Computed values

crystal	symmetry	functional	formation energy from the elements [eV/atom]
Mo$_{2}$Pt$_{4}$NiSi$_{5}$	Pm	SevenNet-l3i5 (machine-learned potential)	-0.51